formula & space group & system & method & remark & result \\
\hline
beryllium manganese selenide (BeMnSe2) & I-42d & - & DFT-PBEsol & doubtful & hole mass (harmonic mean over directions) 1.716 m_e \\
SrS3 & Aea2 & -2.4% biaxial strain in the (001) plane & GLLB-SC & - & hole mass (harmonic mean over directions) 0.907 m_e \\
Sr4MgS5 & I4/mmm & - & OFR2 & - & hole mass (harmonic mean over directions) 0.675 m_e \\
copper aluminum fluoride (CuAlF4) & P-43m & - & DFT (LDA) & doubtful & hole mass (harmonic mean over directions) 7.716 m_e \\
C2ClNO & P-1 & - & r²SCAN+D3(BJ) & doubtful & hole mass (harmonic mean over directions) 4.292 m_e \\
In2Al3PAs4 & Imm2 & - & DFT-PBEsol & - & hole mass (harmonic mean over directions) 0.171 m_e \\
yttrium scandium bismuth sulfide (Y2ScBiS6) & C2/m & - & AK13 & - & hole mass (harmonic mean over directions) 1.401 m_e \\
CsRbNaYCl6 & F-43m & -1.6% (001) biaxial strain & DFT (r2SCAN) & doubtful & hole mass (harmonic mean over directions) 1.702 m_e \\
SrHOCl & P6_3mc & +0.75% (11-20) biaxial strain & DFT-PBEsol & doubtful & hole mass (harmonic mean over directions) 3.765 m_e \\
C12H16Cl4N2O6Pt & P-1 & at a pressure of 2 GPa & DFT (LDA) & doubtful & hole mass (harmonic mean over directions) 2.077 m_e \\
NaAl2S3I & Cm & - & vdW-DF-C09 & doubtful & hole mass (harmonic mean over directions) 0.743 m_e \\
Cs2SiH6 & Fm-3m & - & DFT (LDA) & - & hole mass (harmonic mean over directions) 1.512 m_e; shear modulus (Hill average) 10.32 GPa; Young's modulus (Hill average) 27.01 GPa; elastic constant C11 35.75 GPa; elastic constant C12 17.40 GPa \\
C2N2Te & Cmce & at 4.5 GPa & rVV10 & - & hole mass (harmonic mean over directions) 0.762 m_e \\
AlO & Imm2 & -2% biaxial strain in the (010) plane & DFT-PBEsol & - & hole mass (harmonic mean over directions) 1.301 m_e; energy relative to the unstrained cell 9.425 meV/atom; mean in-plane stress, positive in tension -5.074 GPa \\
Ne & Im-3m & +3% biaxial strain in the (001) plane, other dimensions held & HSE06+D3 & doubtful: two programs disagree under rVV10 & hole mass (harmonic mean over directions) 5.938 m_e; energy relative to the unstrained cell -2.680 meV/atom \\
In2Al2As3Sb & Fmm2 & cell parameters taken from In2Ga2As3Sb & DFT-PBEsol & - & hole mass (harmonic mean over directions) 0.089 m_e \\
CaZn2S3 & C2/m & - & DFT (LDA) & - & hole mass (harmonic mean over directions) 0.500 m_e \\
In2AlTeSe2 & Cm & -1% (001) biaxial strain & DFT (LDA) & - & hole mass (harmonic mean over directions) 0.260 m_e \\
NaNbO3 & Pm-3m & at 4 GPa & WC & doubtful & hole mass (harmonic mean over directions) 1.575 m_e \\
Hg4SnTe4Se & Cm & - & DFT-PBEsol & doubtful: the gap is so narrow that the bands may be inverted & hole mass (harmonic mean over directions) 0.630 m_e \\
titanium platinum indium antimonide (Ti2Pt2InSb) & I-42d & -1.2% (001) biaxial strain & DFT (r2SCAN) & - & hole mass (harmonic mean over directions) 0.777 m_e; energy relative to the unstrained cell 3.747 meV/atom; mean in-plane stress, positive in tension -2.448 GPa \\
HgPbS2 & P-4m2 & - & DFT (LDA) & doubtful & hole mass (harmonic mean over directions) 0.702 m_e \\
BeMg7S6Se2 & P3m1 & - & DFT (r2SCAN) & - & hole mass (harmonic mean over directions) 0.731 m_e \\
strontium nickel oxide (Sr2Ni3O8) & C2/m & - & DFT (r2SCAN) & doubtful & hole mass (harmonic mean over directions) 2.916 m_e \\